Formula & Case & Method & Remark & Result \\
\hline
substitutional Sc atom in the top layer of Ir(111) & - & RPBE on rescaled rev-vdW-DF2 geometries & the same calculation in rev-vdW-DF2 missed its lab check on pure metals & Sc_Ir defect formation energy with chemical potentials from solid Sc and solid Ir -2.56 eV; energy of the impurity at this site relative to the same kind of site 4.4 Å deep (negative means more stable here) -0.65 eV \\
substitutional hafnium on an titanium site in a-TiN & averaged over sites & RPBE on r2SCAN geometries & not checked against measurements; a learned potential made the glass & E_sub with μ_Hf and μ_Ti set to the bulk elements 0.00 eV \\
W substituting for one Si atom at a depth of 0.6 Å in Si-terminated C54 TiSi₂(111) & lattice constants ordered a < b < c & BEEF-vdW on rescaled rev-vdW-DF2 geometries & the same calculation in rev-vdW-DF2 missed its lab check on pure metals; the clean surface is partly reconstructed & W_Si defect formation energy with chemical potentials from solid W and solid Si 2.71 eV; energy of the impurity at this site relative to the same kind of site 4.4 Å deep (negative means more stable here) 0.75 eV \\
iodine incorporated at one Al lattice site 5.3 Å beneath the Al₃Ta(110) surface (Al-terminated) & - & r2SCAN+rVV10 on rescaled rev-vdW-DF2 geometries & the same calculation in rev-vdW-DF2 missed its lab check on pure metals & formation energy of substitutional I on the Al site relative to HI(g) − 1/2 H₂(g) and Al(s) 4.46 eV \\